Compound	Space group	Case	Theory	Result
Ni2PbO4	Fd-3m	-	PBEsol+SOC	density of states within about 0.4 eV of the Fermi level 0.537 states/eV per atom; largest spin moment on one atom 1.185 μB; largest orbital moment on one atom, in size 0.106 μB
Sc2HfC2	Immm	-	DFT (PBEsol)	density of states within about 0.4 eV of the Fermi level 0.445 states/eV per atom
BaAu2ZnIn	F222	-	r²SCAN+SOC	density of states within about 0.4 eV of the Fermi level 0.497 states/eV per atom
NbW4MoC6	P-6m2	-	DFT (PBEsol)	density of states within about 0.4 eV of the Fermi level 0.273 states/eV per atom; shear modulus (Hill average) 253.7 GPa; Young's modulus (Hill average) 622.4 GPa; elastic constant C11 665.8 GPa; elastic constant C12 237.3 GPa; elastic constant C13 175.6 GPa
Ir4Ni	I4/m	-	hybrid DFT (HSE06)	density of states within about 0.4 eV of the Fermi level 0.852 states/eV per atom
BaRhSi3	Fmm2	-	DFT (PBEsol)	density of states within about 0.4 eV of the Fermi level 0.413 states/eV per atom; highest zone-centre vibration of the computed cell 344.4 cm⁻¹
Mg2CdSc6In3	C2/m	ε_biax = +2.4% in the (100) plane	HISS	density of states within about 0.4 eV of the Fermi level 0.529 states/eV per atom; energy relative to the unstrained cell 9.603 meV/atom; mean in-plane stress, positive in tension 2.817 GPa
Sc3HfCu2	P4/mmm	-	DFT (r2SCAN)	density of states within about 0.4 eV of the Fermi level 0.904 states/eV per atom